Calculated properties

Compound & Space group & System & Theory & Remark & Result \\
\hline
Sr$_3$AgIn & - & film, in (001) orientation,, film thickness ca. 11 Å, Miller indices {110} referred to the underlying tetragonal lattice & PBEsol & doubtful & density of states within about 0.2 eV of the Fermi energy 0.992 states/eV per atom \\
monoclinic MoPAs & C2/m & (110) surface plane, 11.8 Å thick & PBEsol & - & density of states within about 0.2 eV of the Fermi energy 0.482 states/eV per atom \\
Mn3P & - & (001) film, about 9 Å thick, with V for the outermost Mn & PBEsol & doubtful & density of states within about 0.2 eV of the Fermi energy 0.999 states/eV per atom; electron spin polarization in an energy window around E$_F$ 13.46 %; largest atomic spin magnetic moment 2.132 Bohr magnetons \\
monoclinic Pt$_2$Pd$_2$Ni$_5$ & C2/m & - & PBEsol & - & density of states within about 0.2 eV of the Fermi energy 1.576 states/eV per atom; electron spin polarization in an energy window around E$_F$ -65.26 %; largest atomic spin magnetic moment 0.800 Bohr magnetons \\